compound & space group & system & theory & remark & result \\
\hline
Ga2Tl2S3Se & R3m, rhombohedral & - & r2SCAN+D3(BJ) & - & density 5.939 g/cm³; mean distance to the nearest neighbour 2.495 Å; lattice constant a 3.817 Å; lattice constant c 48.09 Å; mean distance from the Tl site to its 4 nearest neighbours 2.629 Å \\
YPd2Bi & Pm-3m & - & DFT-r2SCAN & - & density 9.982 g/cm³; mean distance to the nearest neighbour 2.949 Å; lattice constant a 6.978 Å \\
NiSrSe3 & P63mc, hexagonal & - & DFT-r2SCAN & - & energy of formation -0.91 eV per atom \\
PtPd3Y4 & P4/mmm, tetragonal & - & OFR2 & - & density of states within about 0.2 eV of the Fermi level 0.575 states/eV per atom \\
BaSbAs2 & C2/m, monoclinic & - & PET-MAD-S 1.6 (machine-learned potential) & - & lowest optical phonon at the zone centre (negative if imaginary) 31.82 cm⁻¹ \\
PtSn3S8 & P-3m1, trigonal & - & HSE06+D3(BJ) & doubtful: it includes the strain energy of another functional's geometry & energy of formation -0.56 eV per atom \\
Fe2Au6Li & C2/m & on the lattice of Fe2Au6Cu & WC & - & net moment 0.72 μB per atom \\
SnIn2PtO6 & R3, rhombohedral & - & DFT (LDA) & doubtful: the average over energy may be far from the value at the Fermi level itself, and can even change the other way & density of states within about 0.2 eV of the Fermi level 0.059 states/eV per atom \\
Ni2CeP2 & I4/mmm, tetragonal & +1.6% (100) biaxial strain, out-of-plane dimension fixed & DFT-r2SCAN & - & energy relative to the unstrained cell 7.214 meV/atom; mean in-plane stress, positive in tension 4.916 GPa \\
NaLi2CrO4 & I-42m & at 7.5 GPa & TASK & - & net moment 0.12 μB per atom \\
Al3B3N3SbP2 & P31m, trigonal & (0001) plane strained biaxially by +0.75% & DD-r2SCANH & - & onset of strong absorption (10 per μm) 3.377 eV; reflectance at 589 nm 23.82 %; refractive index at 589 nm 2.905; extinction coefficient at 589 nm 0.049; refractive index at 193 nm 2.495; extinction coefficient at 193 nm 1.726 \\
Ir3FeV2 & Cmmm, orthorhombic & - & PET-OMat-S (machine-learned potential) & - & energy of formation -0.42 eV per atom \\
AgFeSc2 & P4/mmm, tetragonal & - & HSE12s & - & theoretical band gap 0.00 eV \\
TlCuTe2 & I-42d, tetragonal & - & DFT-r2SCAN & - & density 6.907 g/cm³; mean distance to the nearest neighbour 2.660 Å; lattice constant a 6.305 Å; lattice constant c 12.65 Å; mean distance from the Tl site to its 4 nearest neighbours 2.912 Å \\
LaPb & Pm-3m & - & DFT-r2SCAN & - & theoretical band gap 0.00 eV \\
Cu5Hg & P-62m, hexagonal & - & PET-MAD-S 1.6 (machine-learned potential) & - & volume 13.1 Å³ per atom \\